## tetragonal ScCoBN [P4/nmm], (100)-oriented surface, d_slab = 8.2 Å
PBEsol results
work function: 4.05 eV

## 1T-NbTe2 [P-3m1], sheet, 2 layers
HSE06+D3(BJ) results
work function: 4.75 eV

## MgIr2In [Fm-3m], (110) surface, 8.9 Å film
HISS results
work function: 4.50 eV

## ZrCuSn [P-6m2], (11-20) surface, 8.8 Å film
HISS results
work function: 4.34 eV